DFT results

Compound  System  Method  Remark  Result
wurtzite AlN with Mg on 16.7% of the cation sites and Zr on 16.7% of the cation sites  (0001) film at +1% biaxial strain, one quasi-random Al32Mg8Zr8N48 cell, single domain  r²SCAN  not checked against measurements  piezoelectric constant e33 2.61 C/m²; piezoelectric constant e31 -0.63 C/m²; piezoelectric constant e15 -0.22 C/m²; piezoelectric constant e31,f of a clamped film -2.09 C/m²
polar orthorhombic (Pca21) HfO2 with La on 3.12% of the cation sites, Sc on 3.12% of the cation sites and compensating vacancies on 1.56% of the O sites  stress-free, one quasi-random Hf30LaScO63 cell, single domain, axis 1 the long one and 3 along the polarization as counted from fluorite  PBEsol  not checked against measurements  piezoelectric constant e33 -1.36 C/m²; piezoelectric constant e31 -1.44 C/m²; piezoelectric constant e32 -1.52 C/m²; piezoelectric constant e15 -0.22 C/m²; piezoelectric constant e24 0.60 C/m²
ZnO (wurtzite), Na content 4.17% and In content 4.17% of cation sites  cell and ions relaxed to zero stress, one Zn₄₄Na₂In₂O₄₈ SQS cell, single ferroelectric domain  r²SCAN  not checked against measurements  piezoelectric constant e33 1.35 C/m²; piezoelectric constant e31 -0.63 C/m²; piezoelectric constant e15 -0.49 C/m²; piezoelectric constant e31,f of a clamped film -1.37 C/m²
wurtzite-type AlN doped with magnesium on 2.08% of the cation sites and oxygen on 2.08% of the anion sites  cell and ions relaxed to zero stress, one Al₄₇MgN₄₇O SQS cell, single ferroelectric domain  PBEsol  not checked against measurements  piezoelectric constant e33 1.61 C/m²; piezoelectric constant e31 -0.64 C/m²; piezoelectric constant e15 -0.35 C/m²; piezoelectric constant e31,f of a clamped film -1.14 C/m²